| Crystal | Space group | Case | Functional | Remark | Result |
|---|---|---|---|---|---|
| wurtzite cadmium selenide | P6_3mc | Y dopant on a Cd site (Y(Cd)) | HSE06 | a further charge may be stable; this method missed its lab check | highest stable defect charge state 1 e; lowest stable charge state 0.00 e |
| ZnO in the NaCl (B1) structure containing 8.33% strontium on the metal sites | - | stress-free, one quasi-random Zn44Sr4O48 cell | r2SCAN+rVV10 | not checked against measurements | a lattice parameter 4.351 angstrom |